First-principles data

- Y2RhAgAl4 (Amm2): AM05 volume 19 Å³ per atom
- scheelite LuNbO₄: HSE theoretical band gap 5.5 eV
- MgLuAlO4 (Imma): optB88-vdW theoretical smallest direct gap 3.275 eV
- NiAg2Si (I4/mmm): r2SCAN+rVV10 density of states within about 0.2 eV of the Fermi level 0.399 states/eV per atom, mean Fermi velocity 7.177 10⁵ m/s
- zinc-blende CdTe (F-43m), +1% uniaxial strain along [001]: r²SCAN density 5.641 g/cm³, mean distance to the nearest neighbour 2.842 Å, shortest distance from Te to its first shell of neighbours 2.842 Å, longest distance from Te to its first shell of neighbours 2.842 Å, mean transverse strain -0.404 %; vs measured: unstrained CdTe (F-43m): density = 5.85 g/cm³ (polycrystal, hot-pressed)
- TiHf2Ge6 (C222): GGA-PBEsol formation energy -0.5 eV per atom
- MgNa2SnTe4 (I-4): rev-vdW-DF2 hole mass (harmonic mean over directions) 0.459 m_e
- monoclinic Mo₃SSe₄Te (Cm): LDA volume 20 Å³ per atom
- cubic AlPdTiZn (F4̄3m): SevenNet-l3i5 (machine-learned potential) elastic constant C11 112.0 GPa, elastic constant C12 117.0 GPa, elastic constant C44 49.64 GPa
- NiAs-type TiAs (P63/mmc): LAK volume 18 Å³ per atom
- trigonal Ca₂Se₃Sn (P3̄m1): r²SCAN density 4.483 g/cm³, mean distance to the nearest neighbour 2.986 Å, lattice constant a 4.225 Å, lattice constant c 10.44 Å, mean distance from the Se site to its 6 nearest neighbours 2.997 Å
- WRu3 (P63/mmc): r2SCAN+SOC density of states within about 0.2 eV of the Fermi level 0.996 states/eV per atom
- HgBi2 (P-3m1): HSEsol theoretical band gap 0.0 eV
- NbV3Au4 (I4/mmm): LDA density of states within about 0.4 eV of the Fermi level 1.278 states/eV per atom
- NiB4 (R-3m): r²SCAN lattice constant a 2.903 Å, lattice constant c 14.95 Å, density 4.653 g/cm³, mean distance to the nearest neighbour 1.754 Å, shortest distance from B to its first shell of neighbours 1.676 Å, longest distance from B to its first shell of neighbours 2.085 Å
- cubic Ni₄PdPt (F4̄3m), at the lattice parameters of MnPdNi₄: r²SCAN magnetic moment 0.6 μB per atom
- orthorhombic AsIZn (Cmcm): rVV10 volume 30 Å³ per atom
- CdZnTe2 (Pmm2), +2% biaxial strain in the (001) plane, other dimensions held: HSE theoretical smallest direct gap 1.592 eV, energy relative to the unstrained cell 7.141 meV/atom, mean in-plane stress, positive in tension 1.708 GPa
- tetragonal B₃In₂N₅ (I4̄m2), under 2 GPa: HSE theoretical band gap 1.8 eV
- BeZn2S3 (Imm2), at 3 GPa: r2SCAN+D3(BJ)-ATM volume 17 Å³ per atom
- orthorhombic ordered Ga₀.₅Al₀.₅BN₂ (Amm2), +1.6% equibiaxial strain in (001): GGA-PBEsol lowest optical phonon at the zone centre (negative if imaginary) 200.5 cm⁻¹, mean lattice thermal conductivity at 300 K 54.07 W/(m K), mean lattice thermal conductivity at 300 K with a single isotope of each element 56.54 W/(m K)
- trigonal CSiSn (P3̄m1), at the lattice parameters of GeSiC: GGA-PBEsol mean distance to the nearest neighbour 1.920 Å, mean distance from the Sn site to its 3 nearest neighbours 2.111 Å
- tetragonal Ba₃Bi₂O₅Se (P4/mmm): LAK electron effective mass 0.25 electron masses
- monoclinic As₄Mg (P2₁/c): PBEsol+D3 formation energy -0.2 eV per atom; vs measured: As4Mg (P41212): formation enthalpy = -126 kJ/mol (298 K)